Calculated properties

DFT-PBEsol predicts that ordered Mg$_{0.5}$Zn$_{0.5}$O [No. 129] (2/2 superlattice) has a bulk modulus B$_{0}$ of 173 GPa.
hybrid DFT (HSE06) gives Pd$_{2}$AgHg [No. 123] a V/N of 16.9 Å³ per atom.
hybrid DFT (HSE06) gives ordered CsPbAs$_{0.5}$P$_{0.5}$ [No. 160] (2/2 superlattice) a ΔE$_{f}$ of -0.34 eV atom⁻¹.
DFT (r2SCAN) gives TaMnNi2 [I4/mmm] a reflectance R at λ = 589 nm of 52.50 %, a refractive index at 589 nm of 4.051, an extinction coefficient k at 589 nm of 2.933 and a refractive index at 193 nm of 1.029.
DFT-PBEsol gives Ti$_{2}$Cu$_{5}$Ni$_{5}$ [No. 47] (1/1 superlattice) a V/N of 11.5 Å³ per atom.
HSEsol predicts that Ba$_{2}$ZrNbO$_{6}$ [No. 51] (2/2 superlattice) has a theoretical VBM–CBM gap of 0.00 eV.
PET-OMat-S (machine-learned potential) gives Hf$_{2}$RhAu$_{3}$ [No. 99] a ΔE$_{f}$ of -0.70 eV atom⁻¹.
DFT (r2SCAN) predicts that ordered RbSr$_{0.5}$Ca$_{0.5}$As [No. 115] has a ΔE$_{f}$ of -1.00 eV atom⁻¹.